Calculated properties

crystal; symmetry; theory; V 3d orbital occupancy per atom; occupied V 3d band centre relative to EF [eV]; Ni 3d orbital occupancy per atom; occupied Ni 3d band centre relative to EF [eV]; Au 5d orbital occupancy per atom; occupied Au 5d band centre relative to EF [eV]
V₂NiAu; P4/mmm, tetragonal; r²SCAN; 4.0; -1.56; 8.8; -1.96; 9.5; -5.82